First-principles data

r2SCAN and PBEsol+U run on La₆MnSn₂S₁₄ (space group P3, No. 143) finished: electronic permittivity = 7.50, ionic permittivity = 12.0, refractive index = 2.74, birefringence = 0.020, reflectance below the gap = 0.216, electronic polarisability = 91.9 Å³ per formula unit